Simulation summary

| Compound | System | Method | Remark | Result |
|---|---|---|---|---|
| CHC adsorbed on Sc/Si-terminated ScSi(010) (axes c < a < b) | - | rev-vdW-DF2 | this method missed its lab check | formation energy (against CH4(g) and H2(g)) 2.98 eV |
| CH3O* on Ru(10-15) bearing 1.2 pre-adsorbed 1,3-cyclohexadiene (chd) molecules per nm² | 1.69 nm² cell, chd: 1,3-cyclohexadiene | r2SCAN+rVV10//rev-vdW-DF2 | the same calculation in rev-vdW-DF2 missed its lab check on clean surfaces | formation energy (against CH4(g), H2O(g) and H2(g)) 0.09 eV |
| atomic H adsorbed on Ni/Si-terminated NiSi(111) precovered with 8.6 CO per nm² | 1.16 nm² cell | rev-vdW-DF2 | this method missed its lab check on clean surfaces; the surface itself rearranges | formation energy (against H2(g)) -0.38 eV; change in adsorption energy from the clean surface (positive if weaker) 0.22 eV |
| HCO adsorbed on Ir(100) | - | rev-vdW-DF2 | this method missed its lab check | formation energy (against CH4(g), H2O(g) and H2(g)) 0.74 eV |
| O interstitial defect near the SiO2–GaN(1-100) interface | 0.7 Å into the amorphous SiO2 from interface 1, bonded to 2 Ga + 1 Si at charge +2, bonded to 1 Ga + 1 Si at charge -2, Fermi level at the VBM of GaN, against O2 molecules | HISS | one site in one model; not checked against measurements | formation energy (charge 0) 0.03 eV; formation energy (charge -1) 3.58 eV; formation energy (charge -2) 7.11 eV |
| amorphous InGaZnO4 containing an O_i defect | at a site where it rests at charge 0 as a peroxide ion, with O bonded to Ga at 1.85 Å, In at 2.28 Å, In at 2.29 Å, and O bonded to Zn at 1.96 Å, In at 2.22 Å, Fermi level at the conduction band minimum, against ½O2 | HSE06 | a learned potential made the glass; not checked against measurements, and a related check on crystals missed; one site in one model; a lower form exists | formation energy (charge -2) -0.75 eV |
| Cu(CH3N(CH2)CH2CH(CH3)O) adsorbed on Al/Cu-terminated θ-CuAl2(101) | - | optB88-vdW//rev-vdW-DF2 | the same calculation in rev-vdW-DF2 missed its lab check; the surface itself rearranges | formation energy (against Cu(s), CH4(g), NH3(g), H2O(g) and H2(g)) 2.87 eV |
| Hf(cyclo[CCHCHCHCH])(NH) adsorbed on Hf/N-terminated HfN(100) | - | optB88-vdW//rev-vdW-DF2 | the same calculation in rev-vdW-DF2 missed its lab check | formation energy (against Hf(s), CH4(g), NH3(g) and H2(g)) 3.00 eV |
| Al(CH3CH(CH2)CH3)2Cp adsorbed on Al/Ru-terminated RuAl(110) | - | optB88-vdW//rev-vdW-DF2 | the same calculation in rev-vdW-DF2 missed its lab check; an adsorbate's ring lies on the surface, and has nearly left its metal | formation energy (against Al(CH3CH(CH2)CH3)2Cp(g)) -3.24 eV; formation energy (against Al(s), CH4(g) and H2(g)) 7.42 eV |
| N_O near the a-Al2O3/a-In3GaZn2O8 interface | 6.9 Å into the amorphous In3GaZn2O8 from interface 1, at a site bonded to 1 Ga + 1 In + 2 Zn, Fermi level at the VBM of amorphous In3GaZn2O8, against N2 molecules and O2 molecules | HSE06 | one site in one model; includes a wider rearrangement of the stack; not converged with the cell's size; its depth differs with its charge; not checked against measurements | formation energy (charge +4) -2.82 eV |
| Ga vacancy near the pseudomorphic Al0.5Ga0.5N/GaN(0001) interface | interface 1 between Ga-polar GaN (0001) and Al0.5Ga0.5N, 3.6 Å into the GaN, site with 4 N bonds, ε_F at VBM of GaN, α-Ga reference | HSE06 | one site in one model; a hybrid's energy for a metal is a doubtful reference; not checked against measurements | formation energy (charge 0) 7.83 eV; formation energy (charge -1) 9.22 eV; formation energy (charge -2) 11.03 eV; formation energy (charge -3) 13.24 eV |
| NH on Al/Co-terminated CoAl(110) with 6.6 preadsorbed AlCl per nm² | A = 0.91 nm² | RPBE//rev-vdW-DF2 | the same calculation in rev-vdW-DF2 missed its lab check on clean surfaces | formation energy (against NH3(g) and H2(g)) 0.41 eV; change in adsorption energy from the clean surface (positive if weaker) 0.38 eV |
| Ga_Hf near the a-HfO2/a-InGa3Zn2O8 interface | 1.9 Å into the amorphous HfO2 from interface 1, at a site bonded to 6 O, Fermi level at the VBM of amorphous InGa3Zn2O8, against α-Ga and hcp Hf | r²SCAN | one site in one model; not converged with the cell's size; not checked against measurements | formation energy (charge +1) 5.85 eV |
| an As vacancy near the interface of Al2O3 on As-terminated In0.5Ga0.5As(001) | 3.8 Å into the In0.5Ga0.5As from interface 1, the upper As-terminated (001) face of In0.5Ga0.5As against Al2O3, at a site bonded to 2 Ga + 2 In, Fermi level at the VBM of In0.5Ga0.5As, against grey As | HSE06 | one site in one model; not checked against measurements | formation energy (charge +3) 2.69 eV; formation energy (charge +2) 2.83 eV |
| Al(acac) adsorbed on Al-terminated NiAl(100) | acac: acetylacetonate | optB88-vdW//rev-vdW-DF2 | the same calculation in rev-vdW-DF2 missed its lab check | formation energy (against Al(s), CH4(g), H2O(g) and H2(g)) 1.51 eV |
| a Si vacancy near the interface of pseudomorphic Si on Si0.75Ge0.25(001) | 7.4 Å into the Si from interface 1, at a site bonded to 4 Si, Fermi level at the VBM of Si0.75Ge0.25, against Si | HISS | one site in one model; not checked against measurements | formation energy (charge +2) 4.66 eV; formation energy (charge +1) 4.58 eV; formation energy (charge 0) 4.86 eV; formation energy (charge -1) 5.54 eV; formation energy (charge -2) 6.64 eV |
| interstitial H atom near the interface of an Al2O3 layer on Ge(001) | 1.8 Å into the amorphous Al2O3 from interface 1, the upper (001) face of Ge against Al2O3, bonded to 1 O at charge +1, bonded to 1 O at charge -1, Fermi level at the VBM of Ge, against H2 molecules | HISS | one site in one model; not checked against measurements | formation energy (charge +1) -1.19 eV |
| CH3CH2C* on Si/Ti-terminated Ti5Si3(0001) | - | rev-vdW-DF2 | this method missed its lab check; the program warned about an electronic state | formation energy (against CH4(g) and H2(g)) 1.17 eV |
| Hf on Si's site near the interface of Hf0.5Zr0.5O2/SiO2 on Si(001) | 1.5 Å into the amorphous SiO2 from interface 2, the first interface of SiO2 with Hf0.5Zr0.5O2, at a site bonded to 4 O, Fermi level at the VBM of Si, against hcp Hf and Si | HSE06 | one site in one model; a hybrid's energy for a metal is a doubtful reference; not checked against measurements | formation energy (charge 0) -0.97 eV |
| SiH3SiH2SiH2/WSi2(112) adsorption system (tetragonal phase, Si-terminated, 9.6 Si/nm² preadsorbed) | A = 1.24 nm² | RPBE//rev-vdW-DF2 | the same calculation in rev-vdW-DF2 missed its lab check on clean surfaces; the surface itself rearranges | formation energy (against SiH4(g) and H2(g)) 0.19 eV; change in adsorption energy from the clean surface (positive if weaker) 0.42 eV |
| F_i in a-In-Zn-O (In:Zn = 1:1) | site where it relaxes to a fluoride ion in the -1 charge state, F coordinated to Zn (2.06 Å) and In (2.12 Å), Fermi level at the CBM, relative to ½F2 | HSE06 (relaxed in HSE06) | a learned potential made the glass; not checked against measurements; one site in one model; includes a lasting rearrangement of the glass | formation energy (charge -1) -3.44 eV |
| adsorbed Al(CH3)2 on the aluminum-terminated (110) surface of Al3Ta already bearing 8.6 CH3O per square nanometer | A = 1.4 nm² | optB88-vdW//rev-vdW-DF2 | the same calculation in rev-vdW-DF2 missed its lab check on clean surfaces; the surface itself rearranges; the layer rearranges into a higher form than its reference, and a lower one may exist; an adsorbed state may be short-lived; the layer has a lower arrangement that the search missed | formation energy (against Al(s), CH4(g) and H2(g)) 0.42 eV |
| Pt(111) with adsorbed OC(O)CHCO | - | optB88-vdW//rev-vdW-DF2 | the same calculation in rev-vdW-DF2 missed its lab check | formation energy (against H2O(g), CH4(g) and H2(g)) 4.85 eV |
| CH2CCC* on Co/Si-terminated CoSi2(110) | - | rev-vdW-DF2 | this method missed its lab check | formation energy (against CH4(g) and H2(g)) 5.47 eV |